r²SCAN+rVV10 predicts that CsInSb (C2/m) has a shortest In–Sb distance of 2.93 Å and a shortest Cs–Sb distance of 3.61 Å. r2SCAN meta-GGA gives ZrFeP (P-62m) a shortest Fe–P distance of 2.40 Å and a shortest Zr–P distance of 2.64 Å.